Calculations on Si at the Σ13 (31-40)[0001] symmetric tilt grain boundary in hcp Ru (solute coverage of one atom per 0.83 nm²) with r²SCAN (remark: only its sign was checked against measurements; the host has moments that may be an artifact) yield a Rice-Wang strengthening energy per solute atom (positive = strengthening, negative = embrittling), solute in its most stable site on either fracture surface of -0.44 eV and a change in work of separation per unit area (solute at its most stable site on either fracture surface) of -0.08 J/m².